With DFT (PBEsol), we obtain for a (100) film of PdAu2Sn6 (about 10 Å thick (on the ordered crystal's own axes), with In for the outermost Sn) a mean distance to the nearest neighbour of 2.742 Å, a height between the outermost atoms of 9.346 Å and a distance from a replaced site to the nearest atom of the rest of the film of 2.740 Å.
With HSE06 hybrid DFT, we obtain for the (010) surface of PbCdOCl2 (space group P21/c) (18.1 Å film) a mean distance to the nearest neighbour of 2.352 Å, a distance between the film's outermost nuclei of 18.22 Å and a shortest distance between two atoms of 2.211 Å.
With r2SCAN meta-GGA, we obtain for the (100) surface plane of tetragonal NaLi<sub>2</sub>CrO<sub>4</sub> (space group I-42m) (d<sub>slab</sub> = 12.5 Å) a mean distance to the nearest neighbour of 1.838 Å, a distance between the film's outermost nuclei of 11.78 Å and a shortest distance between two atoms of 1.657 Å.
Calculations on the (001) surface plane of orthorhombic Nb<sub>5</sub>Ru<sub>6</sub>Pd (space group Immm) (d<sub>slab</sub> = 12.7 Å) with r2SCAN meta-GGA yield a mean distance to the nearest neighbour of 2.614 Å, a distance between the film's outermost nuclei of 11.15 Å and a shortest distance between two atoms of 2.484 Å.
Calculations on the (10-11) surface plane of rhombohedral IrPd<sub>2</sub>Sn<sub>4</sub> (space group R-3m) (d<sub>slab</sub> = 10.8 Å) with r2SCAN meta-GGA yield a mean distance to the nearest neighbour of 2.672 Å, a distance between the film's outermost nuclei of 9.228 Å and a shortest distance between two atoms of 2.606 Å.
With r2SCAN meta-GGA, we obtain for the (11-20) surface plane of hexagonal Cr<sub>4</sub>AlGeC<sub>2</sub> (space group P-6m2) (d<sub>slab</sub> = 7.1 Å) (remark: doubtful) a mean distance to the nearest neighbour of 2.091 Å, a distance between the film's outermost nuclei of 6.001 Å and a shortest distance between two atoms of 1.909 Å.
With r2SCAN meta-GGA, we obtain for the (001) surface plane of tetragonal Ti<sub>2</sub>As (space group I4/mmm) (d<sub>slab</sub> = 21.1 Å) a mean distance to the nearest neighbour of 2.606 Å, a distance between the film's outermost nuclei of 18.62 Å and a shortest distance between two atoms of 2.597 Å.
With HSE06 hybrid DFT, we obtain for the (110) surface plane of monoclinic hafnia (space group P2<sub>1</sub>/c) (d<sub>slab</sub> = 10.8 Å) a mean distance to the nearest neighbour of 2.032 Å, a distance between the film's outermost nuclei of 9.300 Å and a shortest distance between two atoms of 1.924 Å.
With HSE06 hybrid DFT, we obtain for the (010) surface of KAlTi2O6 (space group C2/c) (11.4 Å film) a mean distance to the nearest neighbour of 1.878 Å, a distance between the film's outermost nuclei of 9.690 Å and a shortest distance between two atoms of 1.757 Å.
Calculations on the (110) surface plane of tetragonal Nb<sub>2</sub>MoNi (space group P4/mmm) (d<sub>slab</sub> = 6.8 Å) with r2SCAN meta-GGA yield a mean distance to the nearest neighbour of 2.632 Å, a distance between the film's outermost nuclei of 4.498 Å and a shortest distance between two atoms of 2.536 Å.
Calculations on the (100) surface of HgZn4STe4 (space group Imm2) (8.5 Å film) with HSE06 hybrid DFT yield a mean distance to the nearest neighbour of 2.509 Å, a distance between the film's outermost nuclei of 7.125 Å and a shortest distance between two atoms of 2.281 Å.
With r2SCAN meta-GGA, we obtain for the (010) surface plane of orthorhombic Ag<sub>2</sub>SiTe<sub>3</sub> (space group Imm2) (d<sub>slab</sub> = 6.5 Å) a mean distance to the nearest neighbour of 2.589 Å, a distance between the film's outermost nuclei of 4.403 Å and a shortest distance between two atoms of 2.476 Å.
Calculations on the (10-11) surface plane of rhombohedral Fe<sub>5</sub>Co<sub>2</sub> (space group R-3m) (d<sub>slab</sub> = 10.1 Å) with DFT (PBEsol) yield a mean distance to the nearest neighbour of 2.351 Å, a distance between the film's outermost nuclei of 9.334 Å and a shortest distance between two atoms of 2.280 Å.
Calculations on the (110) surface plane of cubic TiRhCoZn (space group F-43m) (d<sub>slab</sub> = 4.2 Å) with r2SCAN meta-GGA yield a mean distance to the nearest neighbour of 2.355 Å, a distance between the film's outermost nuclei of 2.462 Å and a shortest distance between two atoms of 2.250 Å.
Calculations on the (010) surface of Ca5ZnO6 (space group C2/m) (10.0 Å film) with HSE06 hybrid DFT yield a mean distance to the nearest neighbour of 2.197 Å, a distance between the film's outermost nuclei of 8.181 Å and a shortest distance between two atoms of 1.987 Å.
With DFT (PBEsol), we obtain for the (11-20) surface of CoNiCu2 (space group R3m) (6.2 Å film) a mean distance to the nearest neighbour of 2.383 Å, a distance between the film's outermost nuclei of 4.926 Å and a shortest distance between two atoms of 2.290 Å.
Calculations on a two-dimensional crystal of monoclinic Hf<sub>2</sub>TiSe<sub>4</sub>Te<sub>2</sub> (space group Cm) (2L) with r2SCAN+D3(BJ) yield a mean distance to the nearest neighbour of 2.655 Å, a height between the outermost atoms of 9.857 Å and a mean spacing of the layers of 6.453 Å.
With DFT (PBEsol), we obtain for the (110) surface plane of tetragonal NbRu<sub>2</sub>Fe (space group P4/mmm) (d<sub>slab</sub> = 4.4 Å) a mean distance to the nearest neighbour of 2.484 Å, a distance between the film's outermost nuclei of 2.343 Å and a shortest distance between two atoms of 2.467 Å.
With DFT (PBEsol), we obtain for the (001) surface plane of monoclinic ordered K<sub>0.5</sub>Na<sub>0.5</sub>RuO<sub>3</sub> (space group C2/c) (d<sub>slab</sub> = 13.7 Å) (remark: not the ground state) a mean distance to the nearest neighbour of 1.923 Å, a distance between the film's outermost nuclei of 12.48 Å and a shortest distance between two atoms of 1.723 Å.
Calculations on the (100) surface plane of tetragonal BaZnTiSe<sub>4</sub> (space group P4/nbm) (d<sub>slab</sub> = 16.3 Å) with HSE06 hybrid DFT yield a mean distance to the nearest neighbour of 2.541 Å, a distance between the film's outermost nuclei of 15.14 Å and a shortest distance between two atoms of 2.378 Å.
Calculations on the (100) surface of SrFeB (space group P4/nmm) (9.2 Å film) with DFT (PBEsol) yield a mean distance to the nearest neighbour of 2.248 Å, a distance between the film's outermost nuclei of 7.701 Å and a shortest distance between two atoms of 1.909 Å.
With r2SCAN meta-GGA, we obtain for the (110) surface plane of tetragonal TiTaMoAl (space group P4mm) (d<sub>slab</sub> = 11.5 Å) a mean distance to the nearest neighbour of 2.699 Å, a distance between the film's outermost nuclei of 9.683 Å and a shortest distance between two atoms of 2.627 Å.
With r2SCAN meta-GGA, we obtain for the (100) surface plane of orthorhombic Y<sub>2</sub>ZrCo<sub>2</sub> (space group Immm) (d<sub>slab</sub> = 5.6 Å) a mean distance to the nearest neighbour of 2.599 Å, a distance between the film's outermost nuclei of 3.846 Å and a shortest distance between two atoms of 2.174 Å.
Calculations on the (100) surface plane of tetragonal Ti<sub>2</sub>Co<sub>2</sub>Cu (space group P4/mbm) (d<sub>slab</sub> = 10.0 Å) with r2SCAN meta-GGA yield a mean distance to the nearest neighbour of 2.429 Å, a distance between the film's outermost nuclei of 8.666 Å and a shortest distance between two atoms of 2.331 Å.